Calculated properties

LaSeTeY (space group R3m, rhombohedral) was studied in DFT-HSE06, where its E_f equals -1.90 eV/atom.
Within BLYP, AgPdSn2 (space group P4/mmm, tetragonal) is found to have an E_f of -0.02 eV/atom.
GaAlP2 (space group Pmc21) was studied in DFT-HSE06 (remark: doubtful: it includes the strain energy of another functional's geometry), where its E_f equals -0.62 eV/atom.
CaLaSe2 (space group R-3m, rhombohedral) was studied in rVV10, where its E_f equals -1.98 eV/atom.
Within PET-OMat-S (machine-learned potential), Al2Cd (space group Fm-3m, cubic) is found to have an E_f of 0.25 eV/atom.
Within DFT-PBEsol, CN3Zr4 (space group P2/m, monoclinic) is found to have an E_f of -1.61 eV/atom.
Within DFT-PBEsol, AgSb2Ti6 (space group P-62m, hexagonal) is found to have an E_f of -0.29 eV/atom.
Within DFT-HSE06, NiAg2Cu3 (space group P2/m) is found to have an E_f of 0.15 eV/atom.